Simulation summary

At the DD-PBE0 on HSE06 geometries level, a tungsten atom occupying a gallium lattice site in alpha-gallium nitride (charge q = +1, electron spin 1, symmetry ≈ C_3v) shows a net spin on all the Ga atoms of 0.19 electrons, a net spin on all the N atoms of 0.38 electrons and a net spin on all the W atoms of 1.43 electrons.